Relaxed structures from a DFT study of these cases:
- diethylzinc adsorbed on a full inhibitor layer of aniline (bound by aniline → C6H6N* + ½ H2; 4.5 per nm²) on bare TiN(100)
- the reaction ZnEt2 → ZnEt* + Et* (ZnEt2 = diethylzinc) at a full inhibitor layer of aniline (bound by aniline → C6H6N* + ½ H2; 4.5 per nm²) on bare TiN(100)
- the reaction [C6H6N]* + ZnEt2 → Et* + [C6H6N]ZnEt (ZnEt2 = diethylzinc) at a full inhibitor layer of aniline (bound by aniline → C6H6N* + ½ H2; 4.5 per nm²) on bare TiN(100)
- diethylzinc adsorbed on a full inhibitor layer of aniline (bound by aniline → C6H6N* + ½ H2; 4.5 per nm²), less one molecule per cell, on bare TiN(100)
- the reaction ZnEt2 → ZnEt* + Et* (ZnEt2 = diethylzinc) at a full inhibitor layer of aniline (bound by aniline → C6H6N* + ½ H2; 4.5 per nm²), less one molecule per cell, on bare TiN(100)
- the reaction [C6H5N]H* + ZnEt2 → [C6H5N]ZnEt* + C2H6 (ZnEt2 = diethylzinc) at a full inhibitor layer of aniline (bound by aniline → C6H6N* + ½ H2; 4.5 per nm²), less one molecule per cell, on bare TiN(100)

They can include metastable forms and reference structures, such as a clean host or a free molecule. Learned potentials proposed many of the starting structures, and made any amorphous part.

A slab (C52H58N88Ti80Zn), relaxed in r2SCAN+rVV10 with the first 80 atoms held:
279
Lattice="13.3585 0 0 0 13.3585 0 0 0 30" pbc="T T F"
N 0 0 6
N 6.679 0 6
Ti 4.676 0.668 6
Ti 11.355 0.668 6
N 2.672 1.336 6
N 9.351 1.336 6
Ti 0.668 2.004 6
Ti 7.347 2.004 6
N 5.343 2.672 6
N 12.023 2.672 6
Ti 3.34 3.34 6
Ti 10.019 3.34 6
N 1.336 4.008 6
N 8.015 4.008 6
Ti 6.011 4.676 6
Ti 12.691 4.676 6
N 4.008 5.343 6
N 10.687 5.343 6
Ti 2.004 6.011 6
Ti 8.683 6.011 6
N 0 6.679 6
N 6.679 6.679 6
Ti 4.676 7.347 6
Ti 11.355 7.347 6
N 2.672 8.015 6
N 9.351 8.015 6
Ti 0.668 8.683 6
Ti 7.347 8.683 6
N 5.343 9.351 6
N 12.023 9.351 6
Ti 3.34 10.019 6
Ti 10.019 10.019 6
N 1.336 10.687 6
N 8.015 10.687 6
Ti 6.011 11.355 6
Ti 12.691 11.355 6
N 4.008 12.023 6
N 10.687 12.023 6
Ti 2.004 12.691 6
Ti 8.683 12.691 6
Ti 0 0 8.112
Ti 6.679 0 8.112
N 4.676 0.668 8.112
N 11.355 0.668 8.112
Ti 2.672 1.336 8.112
Ti 9.351 1.336 8.112
N 0.668 2.004 8.112
N 7.347 2.004 8.112
Ti 5.343 2.672 8.112
Ti 12.023 2.672 8.112
N 3.34 3.34 8.112
N 10.019 3.34 8.112
Ti 1.336 4.008 8.112
Ti 8.015 4.008 8.112
N 6.011 4.676 8.112
N 12.691 4.676 8.112
Ti 4.008 5.343 8.112
Ti 10.687 5.343 8.112
N 2.004 6.011 8.112
N 8.683 6.011 8.112
Ti 0 6.679 8.112
Ti 6.679 6.679 8.112
N 4.676 7.347 8.112
N 11.355 7.347 8.112
Ti 2.672 8.015 8.112
Ti 9.351 8.015 8.112
N 0.668 8.683 8.112
N 7.347 8.683 8.112
Ti 5.343 9.351 8.112
Ti 12.023 9.351 8.112
N 3.34 10.019 8.112
N 10.019 10.019 8.112
Ti 1.336 10.687 8.112
Ti 8.015 10.687 8.112
N 6.011 11.355 8.112
N 12.691 11.355 8.112
Ti 4.008 12.023 8.112
Ti 10.687 12.023 8.112
N 2.004 12.691 8.112
N 8.683 12.691 8.112
Ti 11.377 0.621 10.227
Ti 4.698 0.655 10.213
N 2.676 1.33 10.232
N 9.361 1.327 10.245
Ti 0.673 2.015 10.224
Ti 7.36 2.002 10.242
N 5.342 2.675 10.238
N 12.015 2.676 10.245
Ti 3.312 3.351 10.218
Ti 9.987 3.353 10.23
Ti 6.064 4.678 10.227
Ti 12.73 4.697 10.22
N 4.008 5.339 10.243
N 10.686 5.345 10.247
Ti 1.956 6.001 10.213
Ti 8.643 5.99 10.222
N 6.677 6.681 10.249
Ti 4.697 7.323 10.203
Ti 11.375 7.342 10.233
N 2.673 8.008 10.225
N 9.358 8.012 10.241
Ti 0.657 8.691 10.249
Ti 7.355 8.677 10.215
N 5.343 9.353 10.228
Ti 3.324 10.033 10.207
Ti 10.009 10.061 10.231
Ti 6.054 11.37 10.218
N 4.01 12.025 10.239
Ti 1.962 12.685 10.247
Ti 8.662 12.668 10.229
N 0.002 0.005 10.276
N 6.682 0.008 10.254
N 1.337 4.004 10.25
N 8.02 3.997 10.263
N 13.353 6.691 10.257
N 12.015 9.359 10.267
N 1.335 10.683 10.26
N 8.016 10.674 10.252
Ti 12.704 11.361 10.26
N 10.685 12.025 10.274
Ti 2.667 1.341 12.225
Ti 9.369 1.342 12.248
Ti 5.354 2.662 12.22
Ti 12.035 2.69 12.22
Ti 3.994 5.341 12.229
Ti 10.676 5.345 12.242
Ti 2.677 8.01 12.203
Ti 9.339 8.012 12.221
Ti 5.337 9.338 12.205
Ti 4.02 12.034 12.225
N 4.651 0.671 12.311
N 11.378 0.705 12.278
N 0.671 2.014 12.334
N 3.367 3.332 12.325
N 6.001 4.674 12.327
N 12.683 4.677 12.332
N 2.02 6.017 12.315
N 8.686 6.013 12.327
N 4.634 7.342 12.29
N 11.324 7.347 12.343
N 7.343 8.667 12.299
Ti 12.017 9.336 12.29
N 3.384 10 12.314
N 6.003 11.356 12.335
N 8.637 12.659 12.255
N 7.357 2.01 12.351
N 10.036 3.329 12.372
N 0.677 8.687 12.353
N 10.018 10.016 12.35
Ti 1.444 10.66 12.418
N 12.68 11.364 12.373
N 2.026 12.697 12.369
Ti 13.336 0.052 12.469
Ti 1.369 3.997 12.519
Ti 6.633 6.67 12.47
Ti 13.335 6.66 12.499
Ti 8.003 10.642 12.544
Ti 10.626 12.044 12.494
Ti 6.664 13.346 12.505
Ti 8.044 3.991 12.607
H 9.489 0.376 14.179
H 2.949 1.791 14.394
N 6.428 6.896 14.427
H 2.413 8.106 14.377
H 9.192 8.104 14.444
N 6.586 0.237 14.485
N 1.461 4.044 14.475
N 13.293 6.753 14.473
N 7.948 10.509 14.506
N 1.663 10.729 14.519
Zn 12.936 11.273 14.539
C 10.295 13.028 14.47
H 11.16 0.304 14.624
N 8.009 4.185 14.555
H 5.121 4.558 14.578
H 11.585 4.667 14.591
H 5.287 11.263 14.574
N 0.086 13.254 14.634
H 7.657 5.142 14.654
H 6.92 7.741 14.708
H 1.104 13.34 14.669
H 7.049 1.101 14.756
H 1.052 4.923 14.792
H 0.531 7.525 14.761
H 7.587 11.398 14.848
H 1.986 11.654 14.791
H 12.167 8.856 14.924
H 10.784 9.921 14.873
H 9.116 1.824 15.179
C 11.798 9.836 15.264
C 2.554 2.061 15.372
C 8.857 8.44 15.424
C 2.354 8.521 15.379
H 12.552 2.368 15.471
C 1.851 3.272 15.533
C 5.098 5.153 15.487
C 11.728 5.206 15.524
C 5.73 6.41 15.506
C 5.32 11.794 15.52
C 12.61 6.299 15.574
C 8.228 9.688 15.572
C 1.998 9.861 15.568
C 5.978 13.039 15.586
C 8.191 3.657 15.815
H 9.883 11.364 15.824
C 9.838 12.443 15.799
C 13.015 0.321 15.946
C 8.77 2.398 16.028
H 8.809 12.72 16.035
C 12.586 1.609 16.248
H 2.882 6.633 16.241
H 3.41 0.326 16.289
H 9.602 6.658 16.325
C 2.621 7.666 16.439
C 2.871 1.253 16.452
C 9.115 7.609 16.498
H 4.226 3.581 16.641
H 10.446 3.907 16.614
H 4.463 10.168 16.597
H 10.472 12.803 16.612
C 4.624 4.586 16.662
C 11.103 4.759 16.676
C 5.749 7.116 16.725
C 4.866 11.168 16.671
C 6.048 0.309 16.847
H 7.438 5.398 16.837
C 12.815 6.907 16.828
H 6.2 8.101 16.751
C 11.732 9.817 16.798
H 13.339 11.732 16.775
H 6.507 1.288 16.92
C 1.558 3.665 16.855
H 0.121 7.755 16.884
C 7.93 10.079 16.898
C 2.006 10.322 16.897
C 7.848 4.407 16.958
H 1.032 4.602 17.014
C 13.053 12.751 16.99
H 7.487 11.052 17.066
H 1.855 11.378 17.085
H 11.144 8.972 17.155
H 11.273 10.724 17.188
C 8.985 1.918 17.314
H 12.723 9.738 17.25
H 9.452 0.956 17.448
C 12.245 1.936 17.555
C 2.535 1.644 17.744
C 2.532 8.129 17.745
H 11.956 2.949 17.783
C 8.778 8 17.788
C 1.896 2.866 17.932
C 4.707 5.269 17.87
C 11.321 5.367 17.907
C 5.264 6.544 17.886
C 4.97 11.787 17.912
C 12.187 6.451 17.971
C 8.201 9.254 17.975
C 2.24 9.47 17.962
C 5.554 13.049 17.983
C 8.048 3.915 18.234
C 12.705 13.071 18.291
C 8.62 2.662 18.428
H 2.78 1.008 18.585
C 12.3 1.006 18.581
H 8.984 7.345 18.625
H 2.708 7.454 18.572
H 4.351 4.803 18.781
H 10.817 4.996 18.791
H 5.33 7.103 18.814
H 4.614 11.287 18.804
H 5.635 0.203 18.935
H 1.636 3.193 18.933
H 12.37 6.958 18.912
H 7.952 9.597 18.973
H 2.209 9.866 18.971
H 7.759 4.528 19.081
H 12.742 12.306 19.059
H 8.79 2.273 19.425
H 12.027 1.293 19.59

A slab (C52H58N88Ti80Zn), relaxed in r2SCAN+rVV10 with the first 80 atoms held:
279
Lattice="13.3585 0 0 0 13.3585 0 0 0 30" pbc="T T F"
N 0 0 6
N 6.679 0 6
Ti 4.676 0.668 6
Ti 11.355 0.668 6
N 2.672 1.336 6
N 9.351 1.336 6
Ti 0.668 2.004 6
Ti 7.347 2.004 6
N 5.343 2.672 6
N 12.023 2.672 6
Ti 3.34 3.34 6
Ti 10.019 3.34 6
N 1.336 4.008 6
N 8.015 4.008 6
Ti 6.011 4.676 6
Ti 12.691 4.676 6
N 4.008 5.343 6
N 10.687 5.343 6
Ti 2.004 6.011 6
Ti 8.683 6.011 6
N 0 6.679 6
N 6.679 6.679 6
Ti 4.676 7.347 6
Ti 11.355 7.347 6
N 2.672 8.015 6
N 9.351 8.015 6
Ti 0.668 8.683 6
Ti 7.347 8.683 6
N 5.343 9.351 6
N 12.023 9.351 6
Ti 3.34 10.019 6
Ti 10.019 10.019 6
N 1.336 10.687 6
N 8.015 10.687 6
Ti 6.011 11.355 6
Ti 12.691 11.355 6
N 4.008 12.023 6
N 10.687 12.023 6
Ti 2.004 12.691 6
Ti 8.683 12.691 6
Ti 0 0 8.112
Ti 6.679 0 8.112
N 4.676 0.668 8.112
N 11.355 0.668 8.112
Ti 2.672 1.336 8.112
Ti 9.351 1.336 8.112
N 0.668 2.004 8.112
N 7.347 2.004 8.112
Ti 5.343 2.672 8.112
Ti 12.023 2.672 8.112
N 3.34 3.34 8.112
N 10.019 3.34 8.112
Ti 1.336 4.008 8.112
Ti 8.015 4.008 8.112
N 6.011 4.676 8.112
N 12.691 4.676 8.112
Ti 4.008 5.343 8.112
Ti 10.687 5.343 8.112
N 2.004 6.011 8.112
N 8.683 6.011 8.112
Ti 0 6.679 8.112
Ti 6.679 6.679 8.112
N 4.676 7.347 8.112
N 11.355 7.347 8.112
Ti 2.672 8.015 8.112
Ti 9.351 8.015 8.112
N 0.668 8.683 8.112
N 7.347 8.683 8.112
Ti 5.343 9.351 8.112
Ti 12.023 9.351 8.112
N 3.34 10.019 8.112
N 10.019 10.019 8.112
Ti 1.336 10.687 8.112
Ti 8.015 10.687 8.112
N 6.011 11.355 8.112
N 12.691 11.355 8.112
Ti 4.008 12.023 8.112
Ti 10.687 12.023 8.112
N 2.004 12.691 8.112
N 8.683 12.691 8.112
Ti 11.379 0.621 10.234
Ti 4.701 0.659 10.212
N 2.679 1.331 10.233
Ti 0.676 2.015 10.22
N 5.343 2.676 10.24
N 12.016 2.675 10.244
Ti 9.987 3.345 10.234
Ti 3.312 3.354 10.219
N 1.337 4.007 10.245
Ti 6.063 4.677 10.228
Ti 12.73 4.699 10.218
N 4.008 5.34 10.245
N 10.685 5.343 10.247
Ti 1.957 6.005 10.212
Ti 8.644 5.986 10.22
N 6.677 6.679 10.247
Ti 4.693 7.324 10.21
Ti 11.371 7.343 10.228
N 2.672 8.007 10.223
N 9.357 8.013 10.242
Ti 0.659 8.689 10.244
Ti 7.353 8.675 10.212
N 5.341 9.352 10.226
Ti 3.322 10.028 10.21
Ti 10.004 10.066 10.234
Ti 6.055 11.37 10.219
N 4.011 12.024 10.236
Ti 1.967 12.682 10.244
Ti 8.664 12.673 10.236
N 0.005 0.005 10.275
N 6.683 0.009 10.258
N 9.362 1.325 10.258
Ti 7.362 1.999 10.253
N 8.02 3.992 10.266
N 13.351 6.692 10.254
N 12.012 9.362 10.262
N 1.333 10.682 10.259
N 8.015 10.677 10.253
Ti 12.705 11.364 10.261
N 10.685 12.026 10.285
Ti 2.671 1.348 12.223
Ti 5.355 2.665 12.223
Ti 12.044 2.688 12.216
Ti 3.996 5.345 12.231
Ti 10.675 5.342 12.24
Ti 2.658 8.004 12.211
Ti 9.338 8.012 12.221
Ti 5.338 9.334 12.2
Ti 4.016 12.032 12.218
N 4.647 0.673 12.306
N 11.402 0.702 12.277
Ti 9.373 1.324 12.272
N 0.679 2.022 12.316
N 3.363 3.338 12.328
N 6.002 4.674 12.332
N 12.683 4.682 12.326
N 2.013 6.021 12.31
N 8.688 6.011 12.321
N 4.635 7.341 12.298
N 11.314 7.35 12.328
N 7.345 8.664 12.288
Ti 12.015 9.349 12.268
N 3.382 10.002 12.307
N 6.001 11.351 12.327
N 8.631 12.668 12.277
N 7.355 2.004 12.383
N 10.044 3.322 12.369
N 0.669 8.687 12.351
N 10.017 10.019 12.361
Ti 1.43 10.651 12.415
N 12.683 11.361 12.402
N 2.034 12.692 12.366
Ti 0.007 0.048 12.461
Ti 1.364 4.008 12.516
Ti 6.643 6.669 12.466
Ti 13.324 6.672 12.491
Ti 8.003 10.642 12.535
Ti 10.618 12.058 12.509
Ti 6.649 13.336 12.511
Ti 8.05 3.984 12.61
H 10.043 0.771 14.298
H 3.03 8.272 14.299
H 3.054 1.961 14.4
N 6.499 6.936 14.421
N 6.468 0.118 14.504
N 1.403 4.078 14.467
H 11.689 4.584 14.537
N 13.213 6.81 14.459
H 9.416 8.252 14.476
N 7.909 10.497 14.493
N 1.634 10.631 14.53
H 5.031 11.192 14.481
C 10.322 13.058 14.46
N 8.077 4.232 14.553
H 5.259 4.567 14.636
H 7.847 5.229 14.613
Zn 13.056 11.34 14.643
H 1.302 13.227 14.598
N 0.29 13.347 14.606
H 6.972 7.799 14.677
H 11.382 13.185 14.678
H 6.926 0.968 14.824
H 0.932 4.929 14.773
H 0.416 7.603 14.76
H 7.446 11.341 14.82
H 2.182 11.444 14.807
H 10.773 10.312 14.981
C 2.512 8.419 15.245
H 11.99 9.1 15.245
H 8.717 1.729 15.311
C 2.69 2.237 15.388
C 8.98 8.523 15.438
H 11.794 1.832 15.478
C 1.861 3.363 15.538
C 11.76 5.13 15.473
C 5.223 5.183 15.529
C 12.525 6.31 15.537
C 5.822 6.455 15.515
C 1.865 9.628 15.514
C 11.737 10.148 15.464
C 5.106 11.678 15.451
C 8.235 9.709 15.567
C 5.852 12.869 15.573
C 9.609 12.634 15.722
H 8.546 12.87 15.693
C 8.189 3.747 15.836
C 13.333 0.399 15.936
H 9.7 11.576 15.925
H 3.152 6.504 15.964
C 8.516 2.415 16.125
C 2.685 7.445 16.222
H 3.781 0.67 16.33
C 12.318 1.298 16.264
H 9.848 6.814 16.372
H 4.087 10.088 16.449
C 3.157 1.537 16.484
H 10.632 3.678 16.542
C 9.272 7.717 16.524
C 11.204 4.59 16.622
C 4.585 11.039 16.57
H 10.047 13.152 16.581
H 4.35 3.645 16.72
C 4.74 4.651 16.715
H 7.77 5.651 16.744
C 5.806 7.202 16.709
H 6.223 8.202 16.702
C 12.621 6.948 16.788
H 13.155 7.884 16.842
C 1.488 9.853 16.845
H 1.565 12.582 16.764
C 5.987 0.042 16.875
C 1.526 3.746 16.853
C 7.998 4.613 16.932
C 7.856 10.073 16.879
H 6.511 0.98 16.998
H 0.876 4.603 16.997
C 11.58 10.32 16.982
H 7.323 11.004 17.027
C 0.691 13.178 16.995
H 0.985 10.774 17.095
H 10.671 9.837 17.345
H 11.54 11.37 17.279
C 8.618 1.978 17.442
C 2.298 7.694 17.53
H 12.413 9.871 17.522
H 8.863 0.943 17.637
C 11.962 1.499 17.594
C 2.839 1.944 17.775
H 11.16 2.182 17.831
C 8.847 8.073 17.799
C 1.735 8.924 17.843
C 4.737 11.577 17.843
C 2.01 3.049 17.946
C 11.37 5.196 17.862
C 4.796 5.372 17.902
C 12.074 6.394 17.93
C 5.32 6.661 17.884
C 8.157 9.27 17.967
C 5.445 12.769 17.98
C 8.089 4.17 18.234
C 0.329 0.011 18.315
H 2.442 6.935 18.287
C 8.399 2.841 18.508
C 12.614 0.836 18.624
H 3.21 1.387 18.626
H 9.08 7.437 18.644
H 10.937 4.75 18.748
H 4.328 11.064 18.705
H 4.433 4.928 18.821
H 5.35 7.257 18.79
H 1.729 3.371 18.943
H 12.189 6.912 18.877
H 1.431 9.146 18.861
H 7.917 4.874 19.041
H 7.843 9.587 18.955
H 5.578 13.219 18.958
H 0.902 12.887 19.1
H 8.472 2.482 19.527
H 12.31 0.99 19.652

A slab (C52H58N88Ti80Zn), relaxed in r2SCAN+rVV10 with the first 80 atoms held:
279
Lattice="13.3585 0 0 0 13.3585 0 0 0 30" pbc="T T F"
N 0 0 6
N 6.679 0 6
Ti 4.676 0.668 6
Ti 11.355 0.668 6
N 2.672 1.336 6
N 9.351 1.336 6
Ti 0.668 2.004 6
Ti 7.347 2.004 6
N 5.343 2.672 6
N 12.023 2.672 6
Ti 3.34 3.34 6
Ti 10.019 3.34 6
N 1.336 4.008 6
N 8.015 4.008 6
Ti 6.011 4.676 6
Ti 12.691 4.676 6
N 4.008 5.343 6
N 10.687 5.343 6
Ti 2.004 6.011 6
Ti 8.683 6.011 6
N 0 6.679 6
N 6.679 6.679 6
Ti 4.676 7.347 6
Ti 11.355 7.347 6
N 2.672 8.015 6
N 9.351 8.015 6
Ti 0.668 8.683 6
Ti 7.347 8.683 6
N 5.343 9.351 6
N 12.023 9.351 6
Ti 3.34 10.019 6
Ti 10.019 10.019 6
N 1.336 10.687 6
N 8.015 10.687 6
Ti 6.011 11.355 6
Ti 12.691 11.355 6
N 4.008 12.023 6
N 10.687 12.023 6
Ti 2.004 12.691 6
Ti 8.683 12.691 6
Ti 0 0 8.112
Ti 6.679 0 8.112
N 4.676 0.668 8.112
N 11.355 0.668 8.112
Ti 2.672 1.336 8.112
Ti 9.351 1.336 8.112
N 0.668 2.004 8.112
N 7.347 2.004 8.112
Ti 5.343 2.672 8.112
Ti 12.023 2.672 8.112
N 3.34 3.34 8.112
N 10.019 3.34 8.112
Ti 1.336 4.008 8.112
Ti 8.015 4.008 8.112
N 6.011 4.676 8.112
N 12.691 4.676 8.112
Ti 4.008 5.343 8.112
Ti 10.687 5.343 8.112
N 2.004 6.011 8.112
N 8.683 6.011 8.112
Ti 0 6.679 8.112
Ti 6.679 6.679 8.112
N 4.676 7.347 8.112
N 11.355 7.347 8.112
Ti 2.672 8.015 8.112
Ti 9.351 8.015 8.112
N 0.668 8.683 8.112
N 7.347 8.683 8.112
Ti 5.343 9.351 8.112
Ti 12.023 9.351 8.112
N 3.34 10.019 8.112
N 10.019 10.019 8.112
Ti 1.336 10.687 8.112
Ti 8.015 10.687 8.112
N 6.011 11.355 8.112
N 12.691 11.355 8.112
Ti 4.008 12.023 8.112
Ti 10.687 12.023 8.112
N 2.004 12.691 8.112
N 8.683 12.691 8.112
Ti 4.701 0.645 10.213
Ti 11.386 0.649 10.222
N 2.68 1.324 10.228
N 9.36 1.324 10.234
Ti 0.675 2.007 10.219
Ti 7.356 2.01 10.218
N 5.342 2.678 10.233
N 12.02 2.676 10.235
Ti 9.995 3.35 10.211
Ti 3.316 3.352 10.209
N 1.345 4.004 10.249
N 8.022 4.007 10.245
Ti 6.059 4.694 10.225
Ti 12.74 4.682 10.221
N 4.011 5.347 10.243
N 10.69 5.348 10.239
Ti 1.968 6.011 10.219
Ti 8.64 6.012 10.216
Ti 4.704 7.341 10.219
Ti 11.39 7.357 10.219
N 2.671 8.014 10.243
N 9.356 8.009 10.242
Ti 0.646 8.687 10.25
N 5.335 9.362 10.247
N 12.011 9.354 10.25
Ti 3.305 10.034 10.248
Ti 10.008 10.022 10.228
Ti 12.719 11.334 10.249
Ti 6.051 11.362 10.237
N 10.685 12.021 10.243
Ti 1.956 12.676 10.236
Ti 8.636 12.668 10.223
N 6.678 0.007 10.259
N 0.002 6.682 10.257
N 6.678 6.695 10.264
Ti 7.349 8.699 10.253
N 1.331 10.677 10.278
N 8.016 10.68 10.263
N 4.003 12.02 10.255
N 13.355 13.355 10.264
Ti 2.675 1.335 12.211
Ti 9.357 1.352 12.214
Ti 5.356 2.673 12.21
Ti 12.039 2.667 12.216
Ti 4 5.344 12.226
Ti 10.68 5.333 12.212
Ti 2.68 8.033 12.231
Ti 9.341 8.016 12.24
Ti 5.344 9.358 12.238
Ti 3.992 12.022 12.246
Ti 10.678 12.024 12.225
N 4.646 0.667 12.309
N 11.328 0.667 12.333
N 0.686 2.015 12.297
N 7.367 2.03 12.294
N 3.378 3.323 12.309
N 10.047 3.329 12.322
N 6.01 4.68 12.333
N 12.691 4.659 12.336
N 2.028 6.008 12.316
N 8.697 6.024 12.311
N 11.344 7.313 12.271
N 4.641 7.353 12.313
N 10.004 10.018 12.3
N 8.693 12.694 12.323
N 0.66 8.67 12.367
N 7.348 8.705 12.394
Ti 12.012 9.324 12.43
N 3.346 10.018 12.385
N 6.004 11.368 12.363
N 12.669 11.358 12.391
N 2.013 12.691 12.358
Ti 6.656 0.018 12.479
Ti 13.338 0.011 12.477
Ti 1.4 3.976 12.516
Ti 8.061 4.013 12.506
Ti 13.345 6.615 12.514
Ti 6.638 6.656 12.507
Ti 1.316 10.683 12.486
Ti 8.036 10.681 12.648
N 6.638 0.497 14.42
H 2.972 1.621 14.408
H 2.189 8.257 14.435
N 0.011 0.42 14.458
H 9.537 1.852 14.5
N 1.6 3.975 14.473
N 8.195 4.174 14.463
N 13.352 6.585 14.498
N 6.457 6.783 14.495
H 9.571 8.278 14.486
C 11.569 9.081 14.549
H 0.63 1.203 14.647
H 7.094 1.389 14.584
H 5.324 4.341 14.556
N 8.164 10.973 14.599
H 8.146 11.997 14.561
H 11.89 4.318 14.662
H 7.837 5.09 14.731
H 10.844 7.039 14.667
N 1.253 10.746 14.695
H 11.592 11.856 14.684
H 1.229 4.866 14.797
H 0.531 7.397 14.788
H 6.736 7.721 14.767
H 5.513 11.489 14.794
H 11.211 10.059 14.881
H 1.318 11.75 14.888
C 10.546 8.043 14.956
H 12.548 8.819 14.987
C 2.629 1.957 15.386
C 2.447 8.715 15.386
C 9.213 2.219 15.472
C 1.99 3.204 15.534
C 5.346 4.853 15.511
C 6.069 0.051 15.583
C 12.733 0.068 15.599
C 8.562 3.461 15.568
C 12.103 4.797 15.612
C 12.849 5.988 15.637
C 5.894 6.148 15.584
C 2.076 10.048 15.609
C 11.842 12.33 15.629
H 8.055 8.501 15.722
C 5.51 12.126 15.672
C 8.178 10.634 15.943
H 10.319 8.023 16.025
H 3.214 6.884 16.2
Zn 13.047 10.37 16.19
H 3.418 0.201 16.313
C 2.978 7.924 16.397
C 8.109 9.321 16.421
H 10.054 0.549 16.477
C 2.931 1.155 16.476
C 9.533 1.485 16.597
H 4.54 3.185 16.57
H 8.296 12.681 16.582
H 6.554 1.83 16.7
H 11.145 3.269 16.746
C 4.925 4.191 16.654
C 6.134 0.832 16.756
C 12.946 0.756 16.814
H 0.217 1.634 16.81
C 11.686 4.202 16.791
H 10.544 11.101 16.813
C 11.23 11.936 16.824
C 1.75 3.632 16.858
C 8.295 3.942 16.869
C 13.114 6.559 16.894
C 5.909 6.761 16.852
H 0.331 7.474 16.932
H 6.242 7.786 16.928
C 2.355 10.587 16.877
C 5.162 11.605 16.905
C 8.254 11.652 16.913
H 1.297 4.603 17.016
H 7.82 4.911 16.977
H 4.879 10.567 16.963
H 2.102 11.626 17.075
C 3.166 8.457 17.666
C 2.648 1.584 17.767
C 8.148 9.044 17.782
C 9.22 1.951 17.868
C 2.074 2.84 17.944
C 5.016 4.788 17.907
C 2.861 9.793 17.891
C 5.712 0.322 17.969
C 12.347 0.341 17.987
C 8.608 3.196 17.99
C 11.961 4.778 18.028
C 5.504 6.086 17.99
H 11.299 8.365 18.04
C 11.491 12.602 18.013
C 12.673 5.97 18.068
H 8.13 8.01 18.109
C 13.007 9.724 18.063
C 5.235 12.375 18.06
H 0.43 8.974 18.191
C 8.255 11.379 18.265
H 3.547 7.835 18.464
H 2.889 0.953 18.613
C 11.682 9.212 18.612
H 10.904 9.975 18.609
H 13.341 10.596 18.64
H 9.472 1.362 18.741
C 8.211 10.065 18.72
H 4.7 4.249 18.791
H 5.782 0.945 18.855
H 12.543 0.899 18.897
H 1.862 3.209 18.942
H 11.618 4.3 18.937
H 5.566 6.589 18.95
H 3.017 10.228 18.871
H 11.027 12.27 18.933
H 8.37 3.595 18.97
H 12.896 6.45 19.015
H 4.972 11.949 19.021
H 8.289 12.206 18.965
H 11.782 8.873 19.651
H 8.236 9.84 19.779
